Calculated properties

Formula, Space group, System, Method, Remark, Result
LaPtAl, Pnma, "(001) surface, 11.7 Å film", MS-PBEl, doubtful: it includes the strain energy of another functional's geometry, surface energy 1.25 J/m²
tetragonal Pt3Al, No. 127, "Pb(Al) center, 1 in 8", MS1, doubtful, substitution energy 3.29 eV
CoAg4Cu3, P3m1, "Pd substituting for Ag (next to 9 Ag and 3 Cu), 25% Pd", PBEsol, -, lattice constant a 2.704 Å; lattice constant c 17.43 Å; mean distance from the doped site to its 12 nearest neighbours 2.713 Å; change in volume per atom -1.992 %
In5AlP6 (indium aluminum phosphide), No. 25, "V(P)^{0} center (site 3 of 4), 24-atom cell", r2SCAN, "doubtful: the moment doesn't fit the electron count, so bands are partly filled on this k-mesh", net spin moment of the cell 0.896 μB; largest spin moment on one atom 0.106 μB